Task: estimate the r²SCAN result for VRu2Ge [P4/mmm].
Answer: Ru 4d orbital occupancy per atom 7.4, mean energy of the filled ruthenium 4d states measured from the Fermi level -3.24 eV, V 3d orbital occupancy per atom 3.7, mean energy of the filled vanadium 3d states measured from the Fermi level -2.54 eV, Ge 4s orbital occupancy per atom 1.3 and mean energy of the filled germanium 4s states measured from the Fermi level -10.38 eV

Task: estimate the r²SCAN+U result for PuSrK2O4 [P2/m].
Answer: O 2p orbital occupancy per atom 5.0 and normalized first moment of the occupied O 2p projected density of states about the VBM -2.20 eV

Task: estimate the r²SCAN result for Sc2Ba3O5Se [P4/mmm].
Answer: Se 4p orbital occupancy per atom 5.4 and normalized first moment of the occupied Se 4p projected density of states about the VBM -0.92 eV

Q: What does r²SCAN give for double perovskite InAgCs2F6 [Fm-3m]?
A: The In 5p orbital occupancy per atom is 0.6, the normalized first moment of the occupied In 5p projected density of states about the VBM is -4.91 eV, the F 2p orbital occupancy per atom is 5.7 and the normalized first moment of the occupied F 2p projected density of states about the VBM is -3.38 eV.

Task: estimate the r²SCAN result for Ni4BaSi12 [Im-3].
Answer: Ba 5p orbital occupancy per atom 5.9, mean energy of the filled barium 5p states measured from the Fermi level -12.45 eV, Ni 3d orbital occupancy per atom 8.9, mean energy of the filled nickel 3d states measured from the Fermi level -2.48 eV, Si 3p orbital occupancy per atom 2.7 and mean energy of the filled silicon 3p states measured from the Fermi level -3.37 eV

Task: estimate the r²SCAN result for Y3Si2 [P4/mbm].
Answer: Y 4d orbital occupancy per atom 2.1, mean energy of the filled yttrium 4d states measured from the Fermi level -1.82 eV, Si 3p orbital occupancy per atom 3.1 and mean energy of the filled silicon 3p states measured from the Fermi level -2.47 eV

Q: What does r²SCAN give for Pd2Ni2Ti2ZrAs4 [Pm]?
A: The Zr 4d orbital occupancy per atom is 3.1, the mean energy of the filled zirconium 4d states measured from the Fermi level is -3.03 eV, the Ti 3d orbital occupancy per atom is 2.9, the mean energy of the filled titanium 3d states measured from the Fermi level is -2.30 eV, the Ni 3d orbital occupancy per atom is 8.9 and the mean energy of the filled nickel 3d states measured from the Fermi level is -2.23 eV.

Task: estimate the r²SCAN+U result for Co2O5P [I4_1/amd].
Answer: Co 3d orbital occupancy per atom 7.0, mean energy of the filled cobalt 3d states measured from the Fermi level -3.23 eV, P 3p orbital occupancy per atom 1.0, mean energy of the filled phosphorus 3p states measured from the Fermi level -6.08 eV, O 2p orbital occupancy per atom 5.1 and mean energy of the filled oxygen 2p states measured from the Fermi level -3.78 eV

Q: What does r²SCAN+U give for WSrF5 [C2/c]?
A: The W 5d orbital occupancy per atom is 3.8, the normalized first moment of the occupied W 5d projected density of states about the VBM is -2.62 eV, the F 2p orbital occupancy per atom is 5.7 and the normalized first moment of the occupied F 2p projected density of states about the VBM is -5.16 eV.

Q: What does r²SCAN+rVV10 give for Rb6BrCl2F3 [C2/m]?
A: The F 2p orbital occupancy per atom is 5.9 and the normalized first moment of the occupied F 2p projected density of states about the VBM is -1.62 eV.

Q: What does r²SCAN give for Li6BeO4 [P63mc]?
A: The O 2p orbital occupancy per atom is 5.4 and the normalized first moment of the occupied O 2p projected density of states about the VBM is -1.56 eV.

Task: estimate the r²SCAN+U+rVV10 result for FeLiKBr4 [I-4].
Answer: K 3p orbital occupancy per atom 6.0, normalized first moment of the occupied K 3p projected density of states about the VBM -12.39 eV, Fe 3d orbital occupancy per atom 6.2, normalized first moment of the occupied Fe 3d projected density of states about the VBM -3.73 eV, Br 4p orbital occupancy per atom 5.7 and normalized first moment of the occupied Br 4p projected density of states about the VBM -1.74 eV

Task: estimate the r²SCAN+rVV10 result for K3Cs3Te2Se4 [P-62m].
Answer: Te 5p orbital occupancy per atom 4.8, normalized first moment of the occupied Te 5p projected density of states about the VBM -1.38 eV, Se 4p orbital occupancy per atom 4.8 and normalized first moment of the occupied Se 4p projected density of states about the VBM -1.72 eV

Q: What does r²SCAN give for Ag3BiCd2O6 [C2/m]?
A: The Ag 4d orbital occupancy per atom is 9.7, the mean energy of the filled silver 4d states measured from the Fermi level is -2.76 eV, the Bi 6s orbital occupancy per atom is 1.0, the mean energy of the filled bismuth 6s states measured from the Fermi level is -9.64 eV, the Bi 6p orbital occupancy per atom is 1.1 and the mean energy of the filled bismuth 6p states measured from the Fermi level is -4.70 eV.

Q: What does r²SCAN+rVV10 give for C5H6N2O5 [P-1]?
A: The C 2p orbital occupancy per atom is 2.1, the normalized first moment of the occupied C 2p projected density of states about the VBM is -5.83 eV, the H 1s orbital occupancy per atom is 0.5, the normalized first moment of the occupied H 1s projected density of states about the VBM is -7.37 eV, the O 2p orbital occupancy per atom is 4.7 and the normalized first moment of the occupied O 2p projected density of states about the VBM is -3.68 eV.

Task: estimate the r²SCAN+U result for BiNiO3 [R3].
Answer: Bi 6s orbital occupancy per atom 1.8, mean energy of the filled bismuth 6s states measured from the Fermi level -8.46 eV, Bi 6p orbital occupancy per atom 1.3, mean energy of the filled bismuth 6p states measured from the Fermi level -3.85 eV, Ni 3d orbital occupancy per atom 8.1 and mean energy of the filled nickel 3d states measured from the Fermi level -3.69 eV

Q: What does r²SCAN give for HfZrCu2Si4 [P4mm]?
A: The Hf 5d orbital occupancy per atom is 3.4, the mean energy of the filled hafnium 5d states measured from the Fermi level is -2.58 eV, the Zr 4d orbital occupancy per atom is 3.4, the mean energy of the filled zirconium 4d states measured from the Fermi level is -2.26 eV, the Cu 3d orbital occupancy per atom is 9.7 and the mean energy of the filled copper 3d states measured from the Fermi level is -3.66 eV.

Task: estimate the r²SCAN result for Ti2Co [Cmcm].
Answer: Ti 3d orbital occupancy per atom 3.0, mean energy of the filled titanium 3d states measured from the Fermi level -1.75 eV, Co 3d orbital occupancy per atom 7.8 and mean energy of the filled cobalt 3d states measured from the Fermi level -2.57 eV

Task: estimate the r²SCAN+rVV10 result for Ba5AlAt5 [C2/m].
Answer: Ba 5p orbital occupancy per atom 5.9, mean energy of the filled barium 5p states measured from the Fermi level -14.82 eV, Al 3p orbital occupancy per atom 3.9, mean energy of the filled aluminum 3p states measured from the Fermi level -0.34 eV, At 6p orbital occupancy per atom 5.7 and mean energy of the filled astatine 6p states measured from the Fermi level -4.51 eV

Q: What does r²SCAN give for RuBa3O7 [P4/mbm]?
A: The Ba 5p orbital occupancy per atom is 5.9, the mean energy of the filled barium 5p states measured from the Fermi level is -11.01 eV, the Ru 4d orbital occupancy per atom is 5.2, the mean energy of the filled ruthenium 4d states measured from the Fermi level is -5.99 eV, the O 2p orbital occupancy per atom is 5.0 and the mean energy of the filled oxygen 2p states measured from the Fermi level is -2.29 eV.

Q: What does r²SCAN give for Ga3Ti7 [C2/m]?
A: The Ti 3d orbital occupancy per atom is 2.9, the mean energy of the filled titanium 3d states measured from the Fermi level is -1.32 eV, the Ga 4s orbital occupancy per atom is 1.2, the mean energy of the filled gallium 4s states measured from the Fermi level is -6.82 eV, the Ga 4p orbital occupancy per atom is 2.7 and the mean energy of the filled gallium 4p states measured from the Fermi level is -2.51 eV.

Task: estimate the r²SCAN+U result for Pu2CuCaO8 [Cmmm].
Answer: O 2p orbital occupancy per atom 4.6 and normalized first moment of the occupied O 2p projected density of states about the VBM -2.72 eV

Q: What does r²SCAN give for Ag2Cu3Sr [P6/mmm]?
A: The Cu 3d orbital occupancy per atom is 9.8, the mean energy of the filled copper 3d states measured from the Fermi level is -2.75 eV, the Ag 4d orbital occupancy per atom is 9.9 and the mean energy of the filled silver 4d states measured from the Fermi level is -5.44 eV.

Task: estimate the r²SCAN result for PbSr2BaO5 [Immm].
Answer: O 2p orbital occupancy per atom 5.2 and normalized first moment of the occupied O 2p projected density of states about the VBM -1.41 eV